First-principles data

Within PBE0, BaCaHf2O6 in P4mm (P4mm order with 33% unlike pairs) is found to have a calculated band-gap energy of 5.89 eV.
B1 barium monotelluride was studied in DFT-PBEsol, where its calculated band-gap energy equals 1.42 eV.